Task: estimate the rev-vdW-DF2 result for the band of the antisymmetric C-H stretch of CH3 bonded to Al (2 modes per cell) at the reacting site after the step O-SiMe3* + AlMe2(OiPr) → O-AlMe(OiPr)* + SiMe4 (earlier: SiMe3(NMe2) binds at O-H and loses NMe2 as HNMe2) on α-cristobalite SiO2(101) with 4.9 single silanols per nm² (1.6 nm² cell) (remark: not checked against measurements; the product may have lower forms).
Answer: infrared intensity I_⊥ (per cell, field perpendicular to the surface plane) 5.1 km/mol

Q: What does PBEsol give for the band of the rock of CH3 bonded to N (the highest in wavenumber of 3 such; 3 modes per cell) at the reacting site after the step HfCp(NMe2)3 → Hf(C5H5)(NMe2)2* + NMe2* on adsorbate-free Si(100) with tilted dimers in a p(2×2) arrangement (cell area 1.2 nm²) (remark: not checked against measurements; the product may have lower forms)?
A: The infrared intensity I_⊥ (per cell, field perpendicular to the surface plane) is 9.1 km/mol.

Q: What does r2SCAN+rVV10 give for the band of the antisymmetric N-H stretch of hydrogen-bonded NH2 bonded to Si (one mode per cell) at the reacting site before the step N-H* + HfCl4 → N-HfCl3* + HCl on amorphous Si3N4 surface carrying 4.3 × 10¹⁴ NH2/cm² and 4.3 × 10¹⁴ NH/cm² (cell area 1.2 nm²) (remark: not checked against measurements; one small patch, and a learned potential made the glass)?
A: The infrared intensity I_⊥ (per cell, field perpendicular to the surface plane) is 1.1 km/mol.

Task: estimate the r2SCAN+rVV10 result for the band of the bend of OH bonded to two Hf (mixed with the antisymmetric Hf-O stretch of O bonded to two Hf; the 4th highest in wavenumber of 5 such; one mode per cell) at the reacting site before the step O-HfCl3* + H2O → O-HfCl2(OH)* + HCl (earlier: HfCl4 binds at O-H and loses Cl as HCl) on amorphous HfO2 surface model (OH coverage = 6.7 nm⁻²) (cell area 1.2 nm²) (remark: not checked against measurements; one small patch, and a learned potential made the glass).
Answer: infrared intensity I_⊥ (per cell, field perpendicular to the surface plane) 73 km/mol

Task: estimate the PBEsol result for the band of the skeletal bend at N bonded to two C and two Ru (mixed with the antisymmetric Ru-N stretch of N bonded to two C and two Ru; skeletal bend at Ru bonded to N and 9 Ru; the lower in wavenumber of 2 such; one mode per cell) at the reacting site before the step SiMe3* → SiMe2* + Me* (earlier: SiMe3(NMe2) dissociates at its bond to NMe2) on uncovered (0001) face of ruthenium (cell area 1.0 nm²) (remark: not checked against measurements).
Answer: infrared intensity I_⊥ (per cell, field perpendicular to the surface plane) 0.0 km/mol

Q: What does PBEsol give for the band of the antisymmetric C-H stretch of CH3 bonded to Si (2 modes per cell) at the reacting site after the step SiH3CH3(g) → SiH2CH3* + H* (at the two atoms of one dimer (bare Ge and bare Ge)) on (2×1) reconstruction of clean Ge(001) (cell area 2.6 nm²) (remark: not checked against measurements; the product may have lower forms)?
A: The infrared intensity I_⊥ (per cell, field perpendicular to the surface plane) is 1.3 km/mol.

Q: What does PBEsol give for the band of the umbrella of CH3 bonded to Al (the higher in wavenumber of 2 such; one mode per cell) at the reacting site before the step AlMe2* → AlMe* + Me* (earlier: AlMe3 monomer dissociates at its bond to Me) on bare a-InGaZnO4 (cell area 1.2 nm²) (remark: not checked against measurements; one small patch, and a learned potential made the glass)?
A: The infrared intensity I_⊥ (per cell, field perpendicular to the surface plane) is 0.6 km/mol.

Q: What does rev-vdW-DF2 give for the band of the antisymmetric deformation of CH3 bonded to three Mo (the higher in wavenumber of 2 such; one mode per cell) at the reacting site before the step Me* → CH2* + H* (earlier: Me is adsorbed alone) on uncovered (110) face of molybdenum (cell area 1.1 nm²) (remark: not checked against measurements)?
A: The infrared intensity I_⊥ (per cell, field perpendicular to the surface plane) is 0.0 km/mol.

Q: What does PBEsol give for the band of the bend of OH bonded to two Al (the 2nd highest in wavenumber of 4 such; 2 modes per cell) at the reacting site after the step O-H* + MoF6 → O-MoF5* + HF on hydroxylated α-Al2O3(0001), with 15.3 bridging OH per nm² (1.4 nm² cell) (remark: not checked against measurements; the product may have lower forms; rough, from few k-points)?
A: The in-plane IR intensity per cell (x + y) is 840 km/mol.